Simulation summary

the learned potential PET-OMat (on structures that it relaxed and DFT didn't) run on Ba2NiTcO6 in Fm-3m, ion: Ba, by: vacancy finished: MLIP energy barrier for barium migration via the vacancy mechanism = 4.42 eV, Ba vacancy migration barrier for 3D diffusion (machine-learning potential) = 4.42 eV